Calculated properties

Crystal	Space group	Theory	SC transition temperature (mu star = 0.10) [K]	SC transition temperature (mu star = 0.16) [K]
CGaZr$_2$	R-3m	r2SCAN meta-GGA	0.35	0.00